Calculated properties

[GGA-PBEsol] clean Si(111)-2×2 with adatoms, band of the rock of SiH3 bonded to Si (2 modes per cell) at the reacting site after the step SiH4(g) → SiH3* + H* (at an adatom and the nearest rest atom (bare Si and bare Si)), A_cell = 1.5 nm² (remark: not checked against measurements; the product may have lower forms; rough, from few k-points): in-plane IR intensity per cell (x + y) = 0.3 km/mol